DFT results

| compound | space group | case | method | result |
|---|---|---|---|---|
| ZrSeS | P3m1, #156 | based on the r²SCAN-rVV10 crystal structure | DD-r2SCANH with spin-orbit coupling | calculated least direct gap 1.99 eV |
| silver phosphate (Ag3PO4) | P-43n, #218 | r²SCAN-relaxed geometry | HSE06 with spin-orbit coupling | calculated least direct gap 1.88 eV |
| NaGe3P3 | Pmc2_1, #26 | - | r²SCAN | formation energy -0.22 eV/atom |
| Pb3Bi(PO4)3 | Cc, #9 | - | r2SCAN+D3 | volume 14.6 Å³/atom |